Computed values

Calculations on Pt3Cd2 [I4/mmm] with DFT-r2SCAN yield a heat of formation of -0.31 eV atom⁻¹. With DFT-r2SCAN, we obtain for Al4 C5 Hf2 [No. 166] an rms Fermi velocity of 3.83 10⁵ m/s, a plasma frequency for light polarized along a of 2.76 eV, a plasma frequency for light polarized along b of 2.76 eV and a plasma frequency ω_p along c of 1.05 eV. With DFT-r2SCAN, we obtain for B2 Gd3 Ir7 [No. 166] a 1/α at 30.4 nm (TDDFT) of 13.8 nm, a 1/α at 58.4 nm (TDDFT) of 6.4 nm, a TD-DFT reflectivity R at λ = 30.4 nm of 2.47 % and a TD-DFT reflectivity R at λ = 58.4 nm of 14.2 %. With DD-r2SCANH with spin-orbit coupling, we obtain for InAl3Te4 [P63mc] a calculated energy gap of 1.82 eV. Calculations on Ca1 O6 Sn1 Ti2 [No. 26] with DFT-HSE06 yield a calculated E_g (direct) of 2.80 eV, a crystal density of 4.89 g/cc and a formation energy with respect to competing phases of 88 meV/atom. Calculations on the (310) surface of Ba1 Hg2 Sn2 [No. 12] with DFT-r2SCAN yield a γ_surf of 0.50 J m⁻². With HSEsol, we obtain for Hg1 Mg2 Te3 [No. 44] a heat of formation of -0.76 eV atom⁻¹. Calculations on Ca1 Cd1 Pt1 [No. 62] with DFT-r2SCAN yield a heat of formation of -0.80 eV atom⁻¹.